[r2SCAN] ScZr2Fe (Pnma), W substituting for Sc, 12.5% W: DOS within ~0.4 eV of EF = 1.040 states/eV per atom